r²SCAN predicts that amorphous Al₁₇.₃Hf₉.₄Si₈.₂Zr₄.₃O₄₂.₅N₁₈.₂ (remark: a learned potential made the glass) has an ε(0) of 13.8.
r²SCAN+rVV10 predicts that amorphous C70B30 at 2.504 g/cm³ (remark: a learned potential made the glass) has a tensile modulus of 356 GPa, an average coordination number Z of 3.56, a bond length averaged over all bonds of 1.553 Å, an E_form of 0.468 eV atom⁻¹ and a hydrostatic pressure P of 0.80 GPa.
r²SCAN predicts that amorphous S-Se-Ge (27 at.% Se and 15 at.% Ge, balance S) (remark: a learned potential made the glass) has an ε(0) of 5.86.
r²SCAN predicts that amorphous magnesium silicon aluminum oxide (Mg₀.₅₁Si₀.₂₈Al₀.₂₁O₁.₃₈₅) (remark: a learned potential made the glass) has an E_form of -2.957 eV atom⁻¹.
r²SCAN with HSE06's shift gives amorphous As-Te-Se-S (30 at.% Te, 17 at.% Se and 10 at.% S, balance As) (remark: a learned potential made the glass; this method failed a lab check: Tauc gap, between like materials) a computed Tauc-plot optical bandgap of 1.02 eV.
r²SCAN predicts that amorphous silicon boron aluminum lanthanum oxide (Si₀.₄₁B₀.₂₄Al₀.₁₈La₀.₁₇O₁.₇₀₅) (remark: a learned potential made the glass) has an ε(0) of 7.11.
r²SCAN with HSE06's shift predicts that amorphous (Hf₀.₇₁Si₀.₂₉)O₂ (remark: a learned potential made the glass) has a computed Tauc-plot optical bandgap of 5.80 eV and an index of refraction (n) for 633 nm light of 1.914.
r²SCAN+rVV10 gives amorphous Te-Ge-Se (36 at.% Ge and 22 at.% Se, balance Te) (remark: a learned potential made the glass) a density ρ of 5.083 g/cm³, a tensile modulus of 21.7 GPa, an average coordination number Z of 2.71, a bond length averaged over all bonds of 2.563 Å and an E_form of -0.0365 eV atom⁻¹.
r²SCAN with HSE06's shift gives amorphous aluminum hafnium zirconium yttrium oxide (Al₀.₇₁Hf₀.₁₆Zr₀.₀₇Y₀.₀₆O₁.₆₁₅) (remark: a learned potential made the glass) a computed Tauc-plot optical bandgap of 5.74 eV and an index of refraction (n) for 633 nm light of 1.823.
r²SCAN with HSE06's shift predicts that amorphous Ta64Al36 oxide (remark: a learned potential made the glass) has a computed Tauc-plot optical bandgap of 4.86 eV and an index of refraction (n) for 633 nm light of 1.973.
r²SCAN with HSE06's shift predicts that amorphous Si-Al-B-O (cation ratio Si:Al:B = 84:10:6) (remark: a learned potential made the glass) has a computed Tauc-plot optical bandgap of 7.58 eV and an index of refraction (n) for 633 nm light of 1.471.
r²SCAN with HSE06's shift predicts that amorphous Si53B29Ti18 oxide (remark: a learned potential made the glass) has a computed Tauc-plot optical bandgap of 5.19 eV and an index of refraction (n) for 633 nm light of 1.563.